First-principles data

Hf in fcc Cu at the Σ = 11 symmetric tilt boundary, GB plane (113), rotation axis [1-10] (1 solute atom per 0.85 nm²) was studied in DFT-r2SCAN (remark: not checked against measurements), where its free-surface segregation energy from a substitutional site in bulk Cu (negative if bound) (solute left where the cleavage finds it) equals 0.17 eV.

Within DFT-r2SCAN, Hf at the coincidence interface of Cu(111) with Ti-terminated TiN(111) (one solute atom per 0.66 nm², matched at 4:3 surface cells, rotated by 30°, TiN strained by -2.4% and -2.4%) (remark: not checked against measurements; an idealized interface, with no sites tried inside the TiN; the conductor would break within itself first) is found to have a free-surface segregation energy from a substitutional site in bulk Cu (negative if bound) (solute on the TiN fracture surface) of 0.96 eV.